First-principles data

Crystal & Space group & Functional & Mean distance between the hafnium site and the 2 closest atoms [Å] \\
\hline
C1 Fe2 Ge2 Hf1 Y1 & Cm & r2SCAN & 2.408 \\